- H at an interstitial site in amorphous InGaZnO4 formed by cooling at 3 K/ps, charge state +1, OH group bound to Ga (1.95 Å) and In (2.12 Å) through O, H···O distance to the next O 1.81 Å: DFT (r2SCAN) (remark: a learned potential made the glass; this method's wavenumbers just missed their lab check) ω(O-H), harmonic stretch 3376 1/cm, R_O-H 0.983 Å, Bader net charge on hydrogen 0.61 e
- reaction Ir(acac)(CO)2* + H* → Ir(CO)2* + Hacac* on Al/Ir-terminated IrAl(110), Hacac: acetylacetone (enol), acac: acetylacetonate: harmonic transition-state theory on r²SCAN+rVV10//rev-vdW-DF2 (remark: the same calculation in rev-vdW-DF2 missed its lab check on barriers; the saddle is only one stage's, and another may be higher; DFT didn't follow the whole path) log10 of the forward rate coefficient in s⁻¹ per surface site at 200 °C, for unit coverages of the reactants -3.4, log10 of the forward rate coefficient in s⁻¹ per surface site at 300 °C, for unit coverages of the reactants -0.8, log10 of the forward rate coefficient in s⁻¹ per surface site at 400 °C, for unit coverages of the reactants 1.1, log10 of the reverse rate coefficient in s⁻¹ per surface site at 300 °C, for unit coverages of the reacting species 2.0
- α-Al2O3 in R-3c, C on Al's site, in its lowest form at each charge: DD-r²SCAN (remark: not checked against measurements) trace of the relaxation volume tensor for q = -1, E_F at the VBM 1.5 Å3, relaxation volume in charge state -1 with the Fermi level at the conduction band minimum -6.5 Å3, slope of defect formation energy vs. (001) biaxial tensile strain, charge state -1, Fermi level at VBM -63 meV/%, slope of defect formation energy vs. tensile strain, uniaxial stress along [100], charge -1, Fermi level at the valence band edge -22 meV/%
- gas-phase dissociation SbH2Ph⁻ → SbH2⁻ + Ph: ωB97M-V//ωB97X-D3(BJ) (remark: not checked against measurements; the ion is at best metastable) energy change on dissociation at 0 K 1.10 eV